Calculated properties

With DFT-PBEsol, we obtain for L12 FePd$_3$ (pressure: 2.5 GPa) a mean density of states in a window of roughly ±0.2 eV centred on E$_F$ of 0.923 states/eV per atom, an average Fermi velocity of 2.964 10⁵ m/s, an electron spin polarization in an energy window around E$_F$ of -48.87 % and a largest local spin magnetic moment μ$_{spin}$ of 3.316 μB. Measurements on FePd3 (Cu3Au type, Pm-3m) at ambient pressure find an ordered moment of 2.86 μB (for Fe).
With DFT-PBEsol, we obtain for In$_3$AlN$_3$As (P3m1, No. 156) a mean density of states in a window of roughly ±0.2 eV centred on E$_F$ of 0.078 states/eV per atom.
Calculations on Sc$_2$HfGa$_5$ (I4mm, No. 107) with DFT-PBEsol yield a mean density of states in a window of roughly ±0.2 eV centred on E$_F$ of 0.486 states/eV per atom, a G$_H$ of 38.07 GPa, a Young's modulus E in the Hill approximation of 101.0 GPa, an elastic tensor component C$_{11}$ of 138.4 GPa, an elastic tensor component C$_{12}$ of 79.97 GPa and an elastic tensor component C$_{13}$ of 66.52 GPa.
With DFT-PBEsol, we obtain for ZrAl3-type Pd$_3$In (remark: doubtful: the average over energy may be far from the value at the Fermi level itself, and can even change the other way) a mean density of states in a window of roughly ±0.2 eV centred on E$_F$ of 0.495 states/eV per atom.
Calculations on ZrWSi (Ima2) with rSCAN yield a mean density of states in a window of roughly ±0.2 eV centred on E$_F$ of 0.515 states/eV per atom.
With optB88-vdW, we obtain for Mg$_4$IrPdIn$_2$ (P$\bar{6}$m2, No. 187) a mean density of states in a window of roughly ±0.2 eV centred on E$_F$ of 0.506 states/eV per atom.
Calculations on silver difluoride (P2$_1$/c, No. 14) (-0.5% (001) biaxial strain) with DFT-r2SCAN yield a mean density of states in a window of roughly ±0.2 eV centred on E$_F$ of 0.428 states/eV per atom, a strain energy per atom of 0.039 meV atom⁻¹ and an average in-plane stress (tensile positive) of -0.101 GPa.
With BLYP, we obtain for TaCuAl (P4/nmm, No. 129) a mean density of states in a window of roughly ±0.2 eV centred on E$_F$ of 0.529 states/eV per atom.
With DFT-r2SCAN, we obtain for Ta$_2$AuSi (P4/mmm, No. 123) a mean density of states in a window of roughly ±0.2 eV centred on E$_F$ of 0.468 states/eV per atom, an average Fermi velocity of 4.798 10⁵ m/s, an unscreened plasma energy averaged over polarisation directions of 4.641 eV, an unscreened plasma energy in the basal plane of 4.994 eV, a directionally averaged resistivity–mean free path product of 13.33 10⁻¹⁶ Ω m² and an in-plane ρ$_0$ × λ (⊥ c) of 11.63 10⁻¹⁶ Ω m².
Calculations on AuZn5 (P-62m) (-0.5% biaxial strain in the (0001) plane) with PBEsol+SOC yield a mean density of states in a window of roughly ±0.2 eV centred on E$_F$ of 0.180 states/eV per atom.
With DFT-HSE06, we obtain for Au$_2$AgGa (P4/mmm, No. 123) a mean density of states in a window of roughly ±0.2 eV centred on E$_F$ of 0.282 states/eV per atom and an average Fermi velocity of 12.14 10⁵ m/s.
Calculations on YNi$_2$Al (P4/mmm, No. 123) with DFT (LDA) yield a mean density of states in a window of roughly ±0.2 eV centred on E$_F$ of 0.614 states/eV per atom and an average Fermi velocity of 4.555 10⁵ m/s.
With SOGGA, we obtain for As$_3$AlN$_3$P (P3m1, No. 156) a mean density of states in a window of roughly ±0.2 eV centred on E$_F$ of 0.267 states/eV per atom.
With MS-PBEl, we obtain for TiCu$_3$Ga$_4$ (P4/mmm, No. 123) a mean density of states in a window of roughly ±0.2 eV centred on E$_F$ of 0.476 states/eV per atom.
Calculations on ZrPd$_2$Au (I4/mmm, No. 139) (pressure: 10 GPa) with r²SCAN+SOC yield a mean density of states in a window of roughly ±0.2 eV centred on E$_F$ of 0.305 states/eV per atom and an average Fermi velocity of 6.132 10⁵ m/s.
Calculations on Fe5Sn (Cmmm) with r²SCAN+rVV10 yield a mean density of states in a window of roughly ±0.2 eV centred on E$_F$ of 0.571 states/eV per atom, an electron spin polarization in an energy window around E$_F$ of -41.52 % and a largest local spin magnetic moment μ$_{spin}$ of 2.883 μB.
Calculations on TiSnO (P3m1) with DFT-HSE06 yield a mean density of states in a window of roughly ±0.2 eV centred on E$_F$ of 0.328 states/eV per atom and an average Fermi velocity of 6.024 10⁵ m/s.
With rVV10, we obtain for HfNb$_2$C$_2$ (R$\bar{3}$m, No. 166) a mean density of states in a window of roughly ±0.2 eV centred on E$_F$ of 0.283 states/eV per atom.
Calculations on Ta$_3$FeRh$_2$ (P4/mmm, No. 123) with DFT-HSE06 yield a mean density of states in a window of roughly ±0.2 eV centred on E$_F$ of 0.663 states/eV per atom.
Calculations on ZrIr$_2$Ga (I4/mmm, No. 139) (fixed TiIr$_2$Ga cell) with r²SCAN+SOC yield a mean density of states in a window of roughly ±0.2 eV centred on E$_F$ of 0.219 states/eV per atom and an average Fermi velocity of 8.653 10⁵ m/s.
With DFT-r2SCAN, we obtain for CeTeCl (P4/nmm) a mean density of states in a window of roughly ±0.2 eV centred on E$_F$ of 1.792 states/eV per atom, an electron spin polarization in an energy window around E$_F$ of 100 % and a largest local spin magnetic moment μ$_{spin}$ of 1.006 μB.
With WC, we obtain for γ'-molybdenum monocarbide (P6$_3$/mmc, No. 194) a mean density of states in a window of roughly ±0.2 eV centred on E$_F$ of 0.355 states/eV per atom.
With AM05, we obtain for Y2RhAgAl4 (Amm2) a mean density of states in a window of roughly ±0.2 eV centred on E$_F$ of 0.537 states/eV per atom.
Calculations on Ta$_4$CP$_2$N (P$\bar{3}$m1, No. 164) with DFT-r2SCAN yield a mean density of states in a window of roughly ±0.2 eV centred on E$_F$ of 0.422 states/eV per atom.